Computed values

compound	symmetry	system	functional	remark	result	experimental value
chalcopyrite magnesium silicon arsenide	-	-	diffusion Monte Carlo on cohesion (with LDA's fixed nodes, against r2SCAN+rVV10)	-	diffusion Monte Carlo correction to the cohesive energy -0.20 eV per atom	-
Mg2NiP2	Cmmm	-	r2SCAN+rVV10	-	theoretical density 3.46 g/cc; energy above the convex hull of competing phases 250 meV per atom; cohesive energy 3.59 eV per atom; electronic density of states at the Fermi level N(E_F) 0.20 per eV per atom	-
Co3Ag5F14	R-3m	-	DFT-r2SCAN	-	average volume per atom 13.5 Å³/atom	-
Zr3O	Imma	-	DFT-r2SCAN	-	theoretical density 6.68 g/cc; energy above the convex hull of competing phases 6 meV per atom; cohesive energy 6.49 eV per atom; electronic density of states at the Fermi level N(E_F) 0.31 per eV per atom	-
Ni3W	C2/m	-	DFT-r2SCAN	-	computed band-gap energy 0.00 eV	-
VAlMn6O16	Fmmm	-	r2SCAN+U	the magnetic order is undecided	max. atomic moment 2.55 μ_B; μ_0M 0.31 T; lowest energy among non-FM spin configurations, referenced to FM -23 meV per magnetic atom	-
AuCu3Cs4Te14Se2	P1	-	r2SCAN+rVV10	-	ΔE_f -0.43 eV per atom	-
MgScZrN3	R3m	(01-18) surface	DFT-r2SCAN	-	specific surface energy 1.48 J/m²	-
Rh2Y3Ge	Cmcm	-	DFT-r2SCAN	-	ΔE_f -0.88 eV per atom	-
LiNaS	P63/mmc	-	r2SCAN+rVV10	-	ΔE_f -1.36 eV per atom	-
Li7O2	I4/mmm	-	DFT-r2SCAN	the magnetic order is undecided	max. atomic moment 0.05 μ_B; μ_0M 0.11 T; spin polarization ratio at the Fermi energy (absolute value) 100 %	-
Al3PtFe3Si	R3	-	DFT-r2SCAN	-	average volume per atom 12.9 Å³/atom	-
ZnRu3MgY	R3m	-	DFT-r2SCAN	-	incompressibility 141 GPa	-
Hf4Nb2Mn7	R-3m	-	DFT-r2SCAN	-	ΔE_f -0.12 eV per atom	-
Pd5C3Bi	C2	-	DFT-r2SCAN	-	ΔE_f -0.10 eV per atom	-
Mo3GaO6	P-1	-	DFT-r2SCAN	-	average volume per atom 14.0 Å³/atom	-
Ir2Sc2FeNa3O9	P-6m2	transition: Néel	HSE06 fit to orders	-	Curie-Weiss temperature from HSE06 energy mapping -1447 K	-
ordered CoI0.5Br1.5	C2	-	r2SCAN+U	-	average volume per atom 33.1 Å³/atom	-
Co3Hf	R-3m	(11-20)-oriented surface	DFT-r2SCAN	-	specific surface energy 2.40 J/m²	-
NaHgAs	P4/nmm	-	DFT-r2SCAN	-	half-Heusler (C1_b) relative energy E_rel -61 meV per atom	-
GeTeS	P21/c	-	r2SCAN+rVV10	-	theoretical density 4.04 g/cc; cohesive energy 3.40 eV per atom	GeTeS (β): density = 4.7 g/cm³ (phase obtained by shock compression)
WSc2Te5	P-1	-	r2SCAN+rVV10	-	average volume per atom 28.6 Å³/atom	-
TcMoP2	Pmm2	-	DFT-r2SCAN	-	incompressibility 234 GPa	-
V3Si2O8	Pc	-	r2SCAN+U	-	theoretical density 4.25 g/cc; energy above the convex hull of competing phases 26 meV per atom	-
Mn4NbP2	P42/mnm	-	DFT-r2SCAN	-	magnetic moment 0.00 μ_B/atom	-
Pd2Mg	Pnma	-	DFT-r2SCAN	-	shear modulus 44 GPa; modulus of elasticity 119 GPa	-
PbPdNd2	C2/c	-	DFT-r2SCAN	-	theoretical density 8.79 g/cc; energy above the convex hull of competing phases 23 meV per atom; electronic density of states at the Fermi level N(E_F) 0.40 per eV per atom	-
Ni2ZrYSi2	P21/m	-	the RPA on formation and cohesion (on r2SCAN's orbitals)	from hcp Zr	E_f (RPA) -0.82 eV per atom	-
Zn2InCrS5	Cm	-	r2SCAN+rVV10	-	ΔE_f -0.90 eV per atom	-
V3PdSb3	C2/c	-	r2SCAN+rVV10	-	average volume per atom 19.2 Å³/atom	-
Th2MnN3	Immm	-	DFT-r2SCAN	-	computed band-gap energy 0.00 eV	-
Th2SrH6	P-3m1	-	the RPA on the volume (on r2SCAN's orbitals)	-	volume in the random-phase approximation 14.03 Å³/atom	-